Crystal	Symmetry	Method	Remark	Energy of mixing from Sn2Sb2Se5 and Sn2Sb2Te5 in the Cm structure [meV/atom]
Sn₂Sb₂Te₃Se₂	Cm, #8	r²SCAN	doubtful: the cell and its end members may not have kept one structure	21.20